crystal & case & functional & remark & result \\
\hline
wurtzite Al$_{0.75}$Sc$_{0.25}$N with Hf on 2.08% of the cation sites and C on 2.08% of the anion sites & stress-free, one quasi-random Al35Sc12HfCN47 cell, single domain & DFT-PBEsol & not checked against measurements & piezoelectric constant e33 2.57 C/m²; piezoelectric constant e31 -0.77 C/m²; piezoelectric constant e15 -0.26 C/m²; piezoelectric constant e31,f of a clamped film -2.35 C/m² \\
GaN (wurtzite), In content 33.3% of cation sites & (0001) film at -1% biaxial strain, one quasi-random Ga32In16N48 cell, single domain & DFT (LDA) & not checked against measurements & piezoelectric constant e33 0.86 C/m²; piezoelectric constant e31 -0.62 C/m²; piezoelectric constant e15 -0.43 C/m²; piezoelectric constant e31,f of a clamped film -0.88 C/m² \\
wurtzite-structure AlN containing 8.33 at.% zinc and 8.33 at.% hafnium relative to total cations & (0001) film at +3% biaxial strain, one quasi-random Al40Zn4Hf4N48 cell, single domain & DFT (LDA) & not checked against measurements & piezoelectric constant e33 2.80 C/m²; piezoelectric constant e31 -0.57 C/m²; piezoelectric constant e15 -0.16 C/m²; piezoelectric constant e31,f of a clamped film -2.08 C/m² \\
polar orthorhombic (Pca2_1) ZrO$_2$, Si on 3.12% of cation sites, uncompensated O vacancies on 3.12% of O sites & stress-free, one quasi-random Zr31SiO62 cell, single domain, axis 1 the long one and 3 along the polarization as counted from fluorite & DFT-PBEsol & not checked against measurements & piezoelectric constant e33 -1.92 C/m²; piezoelectric constant e31 -1.25 C/m²; piezoelectric constant e32 -1.46 C/m²; piezoelectric constant e15 -0.20 C/m²; piezoelectric constant e24 0.85 C/m² \\
wurtzite Al0.75Sc0.25N with B on 2.08% of the cation sites & stress-free, one quasi-random Al35Sc12BN48 cell, single domain & DFT (LDA) & not checked against measurements & piezoelectric constant e33 2.53 C/m²; piezoelectric constant e31 -0.79 C/m²; piezoelectric constant e15 -0.27 C/m²; piezoelectric constant e31,f of a clamped film -2.31 C/m² \\
wurtzite Ga0.75Sc0.25N with O on 12.5% of the anion sites and compensating vacancies on 4.17% of the cation sites & stress-free, one quasi-random Ga34Sc12N42O6 cell, single domain & DFT (LDA) & not checked against measurements & piezoelectric constant e33 1.56 C/m²; piezoelectric constant e31 -0.43 C/m²; piezoelectric constant e15 -0.26 C/m²; piezoelectric constant e31,f of a clamped film -1.14 C/m² \\
bismuth-doped ZrO$_2$ in the polar Pca2_1 phase, Bi on 18.8% of cation sites with compensating V_O on 4.69% of O sites & stress-free, one quasi-random Zr26Bi6O61 cell, single domain, axis 1 the long one and 3 along the polarization as counted from fluorite & DFT (LDA) & not checked against measurements; a more distorted form of the stress-free polar phase is lower & piezoelectric constant e33 -1.24 C/m²; piezoelectric constant e31 -1.35 C/m²; piezoelectric constant e32 -1.69 C/m²; piezoelectric constant e15 -0.32 C/m²; piezoelectric constant e24 0.62 C/m² \\
wurtzite-structure GaN containing 8.33 at.% zinc and 8.33 at.% hafnium relative to total cations & stress-free, one quasi-random Ga40Zn4Hf4N48 cell, single domain & DFT-HSE06 & not checked against measurements & piezoelectric constant e33 1.19 C/m²; piezoelectric constant e31 -0.49 C/m²; piezoelectric constant e15 -0.27 C/m²; piezoelectric constant e31,f of a clamped film -0.87 C/m² \\